TlY(AsO$_4$)$_2$ (#119) by r2SCAN → distance to the next valence band 0.05 eV
Sr$_6$Cr$_9$O$_2$S$_{22}$ (#148) by r2SCAN → mean Bader basin volume (Sr) 18.9 Å³, mean Bader basin volume (Cr) 9.2 Å³, mean Bader basin volume (O) 16.2 Å³, mean Bader basin volume (S) 26.2 Å³
Cr$_2$Ir$_3$B$_5$ (#44) by r2SCAN → largest spin moment within a sphere 1.32 μB, best other order less best altermagnet -94 meV per magnetic atom
LaMgSi (#12) by r2SCAN → nearest neighbours (Si–Si) 2.67 Å, nearest neighbours (Mg–Si) 2.76 Å, nearest neighbours (La–Si) 3.14 Å